With PBEsol, we obtain for Si: silicon with 2 B added and 1 Si removed, structure 8a91e8 a relative energy (starting structure = 0) of -0.44 eV.
Calculations on HfO2: the (−111) surface of monoclinic HfO2 with 1 N and 3 H added, and 2 O removed, structure 42f04b with PBEsol yield a relative energy (starting structure = 0) of -1.40 eV.